Simulation summary

| crystal | symmetry | case | method | total energy with respect to the R-3m configuration with 25% unlike-atom pairs [meV per atom] |
|---|---|---|---|---|
| rhombohedral TaNbCN | R-3m, rhombohedral | R-3m ordered phase, 38% dissimilar pairs | PET-MAD-S 1.6 (machine-learned potential) | -4.165 |